DFT results

When an In atom (with a share of the trapped electrons; neighbours O at 2.09, 2.12, 2.25 and 2.30 Å; nearest metal In at 2.82 Å; 2.74 Å from the defect) at interstitial H (charge -1; as a hydroxyl; nearest metals Ga at 2.5 Å, Ga at 2.6 Å, In at 2.7 Å, In at 3.2 Å and Ga at 3.2 Å) in amorphous In-Ga oxide (In:Ga = 1:2) is calculated with DFT (r2SCAN) (remark: such values missed their lab check, which had only other elements; a learned potential made the glass; metals trap two of the electrons, and in HSE06 such forms are almost never as stable as charge +1; the sign means little, as η is near 1), the quadrupole coupling constant C_Q of ¹¹⁵In is 186 MHz and the asymmetry η_Q of the quadrupole coupling tensor is 0.87.
We ran HSE06 on r²SCAN geometries on an In atom (bonded to 6 O at 2.13 to 2.23 Å) in non-crystalline In-Zn oxide of metal composition In:Zn = 1:2 (non-defective cell, melt-quench realization 7) (remark: such values missed their lab check, which had only other elements; a learned potential made the glass) and found that its quadrupole coupling constant C_Q of ¹¹⁵In is 86 MHz.
When an In atom (with a share of the trapped electrons; neighbours O at 2.17, 2.31 and 2.47 Å; nearest metal Ga at 2.87 Å; 1.45 Å from the defect) at an O vacancy with one H 2.0 Å away (charge -1; as H on metal; the missing O was bonded to 1 In and 2 Ga; the metals nearest to the vacant site are In at 1.5 Å, Ga at 2.0 Å, Ga at 2.6 Å, Zn at 3.3 Å and Ga at 3.4 Å) in amorphous In-Ga-Zn oxide (In:Ga:Zn = 2:3:1) is calculated with LAK on r²SCAN geometries (remark: such values missed their lab check, which had only other elements; a learned potential made the glass; it may ionize in a larger cell; metals trap two of the electrons, and in HSE06 such forms are almost never as stable as charge +1; the sign means little, as η is near 1), the quadrupole coupling constant C_Q of ¹¹⁵In is -287 MHz and the asymmetry η_Q of the quadrupole coupling tensor is 0.95.
When an In atom (neighbours O at 2.02, 2.07, 2.09 and 2.13 Å; nearest metal In at 3.20 Å; 3.0 Å from the defect) at interstitial H (charge +1; as a hydroxyl; nearest metals Zn at 2.4 Å, In at 2.7 Å, In at 2.8 Å, In at 3.0 Å and In at 3.5 Å) in amorphous In-Zn oxide (In:Zn = 5:1) is calculated with HSE06 on r²SCAN geometries (remark: such values missed their lab check, which had only other elements; a learned potential made the glass), the quadrupole coupling constant C_Q of ¹¹⁵In is 235 MHz and the asymmetry η_Q of the quadrupole coupling tensor is 0.78.
When an In atom (bonded to 5 O at 2.04 to 2.28 Å) in non-crystalline In-Ga oxide of metal composition In:Ga = 1:5 (non-defective cell, melt-quench realization 3) is calculated with HSE06 on r²SCAN geometries (remark: such values missed their lab check, which had only other elements; a learned potential made the glass; the sign means little, as η is near 1), the quadrupole coupling constant C_Q of ¹¹⁵In is -286 MHz.
When an In atom (bonded to 6 O; 2.63 Å from the defect) at interstitial H (charge +1; as a hydroxyl; nearest metals In at 2.6 Å, In at 2.6 Å, In at 2.6 Å, In at 2.7 Å and In at 2.8 Å) in a-In2O3 is calculated with DFT (r2SCAN) (remark: such values missed their lab check, which had only other elements; a learned potential made the glass), the quadrupole coupling constant C_Q of ¹¹⁵In is -140 MHz and the asymmetry η_Q of the quadrupole coupling tensor is 0.75.
When an In atom (with a share of the trapped electrons; neighbours O at 2.11, 2.21, 2.27 and 2.59 Å; H at 2.08 Å; nearest metal In at 2.84 Å; 1.55 Å from the defect) at an O vacancy holding one H (charge -1; as H on metal; the missing O was bonded to 2 In and 1 Zn; nearest metals In at 1.5 Å, In at 1.8 Å, Zn at 2.1 Å, Ga at 3.3 Å and Zn at 3.5 Å) in amorphous InGaZnO4 of low density (5.24 g/cm³) is calculated with LAK on r²SCAN geometries (remark: such values missed their lab check, which had only other elements; a learned potential made the glass; it may ionize in a larger cell; metals trap two of the electrons, and in HSE06 such forms are almost never as stable as charge +1), the quadrupole coupling constant C_Q of ¹¹⁵In is 208 MHz and the asymmetry η_Q of the quadrupole coupling tensor is 0.26.
We ran DFT (r2SCAN) on an In atom (bonded to 6 O; 3.88 Å from the defect) at an O vacancy (charge 0; the missing O was bonded to 1 In and 2 Ga; nearest metals Ga at 1.5 Å, In at 2.1 Å, Ga at 2.1 Å, In at 3.0 Å and In at 3.5 Å) in non-crystalline In-Ga oxide of metal composition In:Ga = 2:1 (remark: such values missed their lab check, which had only other elements; a learned potential made the glass) and found that its quadrupole coupling constant C_Q of ¹¹⁵In is -85 MHz and its asymmetry η_Q of the quadrupole coupling tensor is 0.82.
We ran DFT (r2SCAN) on an In atom (bonded to 5 O at 2.07 to 2.27 Å) in amorphous In-Ga-Zn oxide (In:Ga:Zn = 10:1:1) (defect-free, quenched sample 7) (remark: such values missed their lab check, which had only other elements; a learned potential made the glass) and found that its quadrupole coupling constant C_Q of ¹¹⁵In is 162 MHz and its asymmetry η_Q of the quadrupole coupling tensor is 0.51.
We ran LAK on r²SCAN geometries on an In atom (bonded to 5 O; to 6 O without the defect; 2.37 Å from the defect) at an O vacancy (charge +2; the missing O was bonded to 3 In; nearest metals In at 2.3 Å, In at 2.4 Å, In at 2.8 Å, In at 3.6 Å and In at 3.6 Å) in amorphous 4:1:1 indium-gallium-zinc oxide (remark: such values missed their lab check, which had only other elements; a learned potential made the glass; includes a lasting rearrangement of the glass; the sign means little, as η is near 1) and found that its quadrupole coupling constant C_Q of ¹¹⁵In is 185 MHz.
When an In atom (bonded to 5 O at 2.06 to 2.38 Å) in non-crystalline In-Zn oxide of metal composition In:Zn = 2:1 (non-defective cell, melt-quench realization 4) is calculated with DFT (r2SCAN) (remark: such values missed their lab check, which had only other elements; a learned potential made the glass), the quadrupole coupling constant C_Q of ¹¹⁵In is -316 MHz and the asymmetry η_Q of the quadrupole coupling tensor is 0.61.
We ran HSE06 on r²SCAN geometries on an In atom (bonded to 6 O at 2.06 to 2.40 Å) in amorphous In-Ga-Zn oxide (In:Ga:Zn = 3:2:1) (defect-free, quenched sample 3) (remark: such values missed their lab check, which had only other elements; a learned potential made the glass) and found that its quadrupole coupling constant C_Q of ¹¹⁵In is -214 MHz.
We ran DFT (r2SCAN) on an In atom (bonded to 6 O; 3.72 Å from the defect) at an O vacancy holding one H (charge +1; as H on metal; the missing O was bonded to 3 In and 1 Ga; nearest metals Ga at 2.0 Å, In at 2.1 Å, In at 2.2 Å, In at 2.4 Å and In at 3.6 Å) in non-crystalline In-Ga oxide of metal composition In:Ga = 3:1 (remark: such values missed their lab check, which had only other elements; a learned potential made the glass) and found that its quadrupole coupling constant C_Q of ¹¹⁵In is 249 MHz and its asymmetry η_Q of the quadrupole coupling tensor is 0.28.